Computed values

compound; symmetry; case; method; remark; result
cubic yttrium oxide; -; pair made of calcium on the yttrium site and an interstitial hydrogen atom, charge 0, on the Y site with 6 O at 2.28 Å, atom: Ca with 6 O at 2.28 to 2.45 Å, part of the defect; HSE06 ΔSCF on r2SCAN geometries; such values missed their lab check, which had only other elements; Ca 2p core-level binding energy shift relative to substitutional Ca on the Y site in charge state -1 0.38 eV
AuAl2; Fm-3m; Pd migration by the vacancy mechanism, on Al's site, paired with a vacancy of Al; PBEsol on r2SCAN geometries; "not checked against measurements; activation energies built on it missed their lab check"; "barrier to long-range 3D migration 1.25 eV; energy of the highest solute–vacancy exchange transition state above the lowest-energy solute–vacancy pair 1.25 eV"
amorphous In-Zn oxide (In:Zn = 1:3); -; "Zn atom (bonded to 4 O; 3.97 Å from the defect) at interstitial H (charge -1; as H on metal; nearest metals Zn at 1.7 Å, In at 1.9 Å, Zn at 2.2 Å, In at 2.5 Å and Zn at 2.9 Å)"; HSE06 on r2SCAN geometries; "such values missed their lab check; a learned potential made the glass; usually not the lowest form at this charge"; zinc-67 quadrupolar coupling C_Q 26.2 MHz
amorphous ternary oxide containing indium and zinc in a mole ratio of 1 to 2; -; "Zn atom (neighbours O at 1.87, 1.90, 2.02 and 2.23 Å; nearest metal Zn at 2.86 Å; 2.55 Å from the defect) at an O vacancy (charge +2; the missing O was bonded to 1 In and 3 Zn; nearest metals Zn at 1.8 Å, In at 2.5 Å, Zn at 2.5 Å, Zn at 2.6 Å and In at 3.3 Å)"; HSE06 on r2SCAN geometries; "such values missed their lab check; a learned potential made the glass; includes a lasting rearrangement of the glass; the sign means little, as η is near 1"; "zinc-67 quadrupolar coupling C_Q -35.4 MHz; asymmetry ηQ of the quadrupole coupling tensor 0.91"
hydroxylated hexagonal La2O3(0001) surface with 10.0 OH/nm²; -; "reaction O-H* + O-Ta(NMe2)4* → (O)2Ta(NMe2)3* + HNMe2 (later ligand exchange; following O-H* + Ta(NMe2)5 → O-Ta(NMe2)4* + HNMe2; the grafted Ta is bonded to one O of the surface), lateral cell area of 1.20 nm²"; transition-state theory on r2SCAN+rVV10; "this method missed its lab check on barriers; the products lie above the transition state"; "decadic logarithm of the kinetic constant for passing over the barrier, k in s⁻¹, at 100 °C 8.8; decadic logarithm of the kinetic constant for passing over the barrier, k in s⁻¹, at 200 °C 9.6; decadic logarithm of the kinetic constant for passing over the barrier, k in s⁻¹, at 300 °C 10.1; decadic logarithm of the kinetic constant for passing over the barrier, k in s⁻¹, at 400 °C 10.5"
amorphous multicomponent oxide with In, Ga and Zn cations in a mole ratio of 1:2:1; -; "H atom (neighbours Ga at 1.63 Å (which has 3 O), In at 2.29 Å (4 O), In at 2.31 Å (5 O); nearest O at 2.56 and 2.62 Å) at an O vacancy holding one H (charge 0; as H on metal; the missing O was bonded to 2 In and 1 Ga; nearest metals Ga at 2.0 Å, In at 2.1 Å, In at 2.2 Å, In at 3.2 Å and Zn at 3.3 Å)"; HSE06 on r2SCAN geometries; "not checked against measurements; a learned potential made the glass; it may ionize in a larger cell; this form is never the stable one in HSE06"; "¹H a_iso 35.2 MHz; ¹H HFCC (smallest-magnitude principal component) 26.9 MHz; A_mid(¹H) (hyperfine principal value of intermediate magnitude) 27.2 MHz; largest-magnitude principal value of the ¹H hyperfine tensor 51.6 MHz"
C_O + F near the interface of amorphous SiO2 on amorphous InGaZnO4; -; 1.7 Å into the a-InGaZnO4 from interface 1; r2SCAN; "one site in one model; one charge is only metastable; the glass itself may hold the carrier; the passivant doesn't stay bonded at the defect; includes a wider rearrangement of the stack; the same calculation in HSE06 missed its lab check"; "ε(+1/0) − E_VBM, a-InGaZnO4 1.72 eV; ε(0/-1) − E_VBM, a-InGaZnO4 1.77 eV"
OH adsorbed on amorphous Si3N4 with 4.3 F and 4.3 NH per nm²; -; coverage 0.86 per nm², intact; r2SCAN+rVV10; "one small patch, and a learned potential made the glass; the surface is metastable, as it has a lower form; a bond of the surface opens"; "length of the shortest adsorbate-to-surface O-Si bond 1.63 angstrom; maximum change in O–H bond length upon adsorption -0.013 angstrom"
indium gallium zinc oxide (ZnInGaO4); R3m; lead on the gallium site, ordered cell, defect charge +1; HSE06 (partly with r2SCAN force constants) + T-matrix; "not checked against measurements; the defect's scattering is probably a little low; a charged defect's resonance can depend on the cell's size; the real, disordered material conducts heat much less well"; lowest phonon resonance frequency (sharp or broad resonance) in the scattering phase shifts 2.5 THz
Mo diffusion along the Rh(111)/Ti-terminated TiN(111) coincidence interface; -; periodic interface cell with 16:13 surface cells, 13.9° between the lattices, TiN strain -0.4% × -0.4%; PBEsol; "the same calculation in r2SCAN missed its lab check; an idealized interface; metastable, as the host can rebuild around the defect"; energy of the Mo–vacancy pair on the Rh lattice sites above the Mo ground-state configuration there 1.51 eV
hydroxylated wurtzite ZnO(0001) with 5.6 bridging OH/nm²; -; reaction O-H* + InCp → O-In* + CpH (first ligand exchange), lateral cell area of 1.08 nm²; RPBE//r2SCAN+rVV10; "not checked against measurements; the polar slab has an unscreened field"; "E_rxn (separated products vs. separated reactants) 0.01 eV; reaction energy excluding product desorption (separated reactants to adsorbed products) 0.40 eV; E_des of the gaseous product -0.39 eV"
bare anatase-phase TiO2 (101) substrate; -; "C atom (bonded to 2 C and F; one of 2 alike) of intact adsorbed hexafluorobutadiene, coverage 0.86 × 10¹⁴ cm⁻²"; r2SCAN+rVV10; at best metastable, as a reacted form is lower; "shortest C-C bond distance 1.33 angstrom; longest C-C bond distance 1.43 angstrom; C–F bond length 1.38 angstrom; perpendicular height above the outermost heavy atom of the adsorbate-free substrate 2.1 angstrom"
the gas-phase protolysis BCl2I + HI → BClI2 + HCl; -; -; ωB97M-V//ωB97X-D3(BJ); this method missed its lab check on activation energies; activation enthalpy ΔH‡ at 298 K for the singlet pathway from isolated reactants 106.7 kJ mol⁻¹
monoclinic zirconia; P21/c; pair made of strontium on the zirconium site and tantalum on the zirconium site, lowest-energy configuration for each charge state; HSE06; "the supercell may bias an open shell's anisotropy; not checked against measurements"; "thermodynamic transition level ε(-1/-2) relative to the valence band maximum at a hydrostatic volumetric strain of -1.5% 5.005 eV; thermodynamic transition level ε(-1/-2) relative to the valence band maximum at a hydrostatic volumetric strain of +1.5% 4.941 eV; thermodynamic transition level ε(-1/-2) relative to the valence band maximum under -2% biaxial strain in the (001) plane 5.160 eV; thermodynamic transition level ε(-1/-2) relative to the valence band maximum under +2% biaxial strain in the (001) plane 4.850 eV; ε(-1/-2) − E_VBM under [100] uniaxial stress at -1% strain 5.007 eV; ε(-1/-2) − E_VBM under [100] uniaxial stress at +1% strain 4.921 eV"
molybdenum (Mo); Im-3m; (100) cleavage through a layer of substitutional W on Mo sites, Γ_W = 2.52 nm⁻² (1 per 4 primitive 2D cells), cell charge q = 0, cleaved between atomic planes spaced by 1.58 Å; r2SCAN; "not checked against measurements; r2SCAN probably overstates the clean faces' magnetism"; ideal work of separation to form two relaxed surfaces 6.99 J/m²
tetragonal SrTiO3(001) with SrO termination, initially bare, after exchange of 0.8 O/nm², each for 2 F; -; reaction O(surface) + 2 HF(g) → 2 F(surface) + H2O(g), A = 1.21 nm² per surface cell; rev-vdW-DF2//r2SCAN+rVV10; not checked against measurements; cumulative average reaction energy up to this coverage, starting from zero -2.58 eV